Calculated properties

The (103) face of tetragonal Ca2TiO4 (calcium titanium oxide) (space group #139) (terminated by half a layer of O over Ca) was studied in r2SCAN, where its energy of filled surface states above the top of the valence band equals 0.62 eV and its mean in-plane tensile surface stress equals -0.1 N/m.
The (131) face of monoclinic BaSr5O6 (barium strontium oxide) (space group #12) (terminated by BaSr5O6 over BaSr5O6) was studied in r2SCAN, where its energy of filled surface states above the top of the valence band equals 0.20 eV, its surface LUMO depth below the bulk conduction band minimum equals 0.37 eV and its mean in-plane tensile surface stress equals 1.7 N/m.
Within r2SCAN, the (001) face of monoclinic BaGe(AsO4)2 (space group #12) (terminated by half a layer of Ba over O) is found to have an energy of filled surface states above the top of the valence band of 0.16 eV and a mean in-plane tensile surface stress of -0.4 N/m.
Within r2SCAN, the (100) face of triclinic Ca2MgAl2Si3O12 (space group #2) (terminated by 2 O over MgAlO2) is found to have an energy of filled surface states above the top of the valence band of 0.50 eV, a surface LUMO depth below the bulk conduction band minimum of 0.42 eV and a mean in-plane tensile surface stress of 1.3 N/m.
Within r2SCAN+rVV10, the (110) surface of BaSeF (space group C2/m) (ending in Ba over F) is found to have an energy of filled surface states above the top of the valence band of 0.18 eV and a mean in-plane tensile surface stress of 0.3 N/m.
Within r2SCAN, the (0001) face of rhombohedral KPO2NH (space group #148) (terminated by H (out of KH) over O, N, P, K (out of KH) and O) is found to have an energy of filled surface states above the top of the valence band of 0.44 eV, a surface LUMO depth below the bulk conduction band minimum of 0.45 eV and a mean in-plane tensile surface stress of 0.4 N/m.
The (0001) face of trigonal LaF3 (terminated by 3 F over F) was studied in r2SCAN, where its energy of filled surface states above the top of the valence band equals 0.21 eV and its mean in-plane tensile surface stress equals 1.5 N/m.
The (100) face of ReO3-type FeF3 (space group #221) (terminated by half a layer of F over FeF2) was studied in r2SCAN+U, where its energy of filled surface states above the top of the valence band equals 1.22 eV, its surface LUMO depth below the bulk conduction band minimum equals 0.16 eV and its mean in-plane tensile surface stress equals 0.5 N/m.
The (210) face of orthorhombic Ba2As2S5 (space group #29) (terminated by half a layer of As2S10 over AsS) was studied in r2SCAN+rVV10, where its energy of filled surface states above the top of the valence band equals 0.42 eV and its mean in-plane tensile surface stress equals 0.1 N/m.
The (101) face of orthorhombic BaLaCuTe3 (barium lanthanum copper telluride) (space group #62) (terminated by Cu over Te and Te) was studied in r2SCAN+rVV10, where its energy of filled surface states above the top of the valence band equals 0.37 eV and its mean in-plane tensile surface stress equals 0.6 N/m.
Within r2SCAN, the (011) surface of BaTeO3 (space group P21/m) (ending in Te over O) is found to have an energy of filled surface states above the top of the valence band of 0.19 eV and a mean in-plane tensile surface stress of 0.2 N/m.
Within r2SCAN, the (010) face of orthorhombic Ba4YSbO8 (space group #65) (terminated by O over Ba2O) is found to have an energy of filled surface states above the top of the valence band of 0.20 eV and a mean in-plane tensile surface stress of 1.6 N/m.